Computed values

According to PBE0, sulfur replacing nitrogen in c-boron nitride (remark: at or just beyond a band edge in HSE06) has a charge-state transition level (−/+) referenced to the VBM of 6.27 eV and a charge-state transition level (−/+) under the CBM of 0.29 eV. According to HSE06, oxygen replacing bismuth in CaMg<sub>2</sub>Bi<sub>2</sub> (space group #164) has a charge-state transition level (0/+) referenced to the VBM of 0.57 eV, a charge-state transition level (0/+) under the CBM of 0.54 eV, a charge-state transition level (−/0) referenced to the VBM of 0.81 eV and a charge-state transition level (−/0) under the CBM of 0.31 eV.